Calculated properties

According to HSE06 hybrid DFT, cubic PbNiLuLi (space group F-43m) (biaxial ε∥ = +1%, (001) plane) has a volume of 18 A^3/atom.
According to r2SCAN meta-GGA, trigonal Al2Pt2LaAg (space group P-3m1) has a volume of 19 A^3/atom.
According to r2SCAN meta-GGA, trigonal Ti3SnC2Se2 (space group P3m1) has a volume of 16 A^3/atom.
At the SevenNet-0 (machine-learned potential) level, orthorhombic Ni2Pt3Fe (space group Cmmm) shows a volume of 13 A^3/atom.